Within r²SCAN on r²SCAN+rVV10 geometries, a free-standing (001) film of 2 cation layers cut from tetragonal (P42/nmc) HfO2 (indexed on a 3.6 × 3.6 × 5.2 Å cell, in-plane lattice relaxed, with areas as cut, bare, held to its symmetry) (remark: not checked against measurements) is found to have an energy of the crystal that it was cut from relative to the bulk monoclinic (P21/c) phase of 147.5 meV per cation.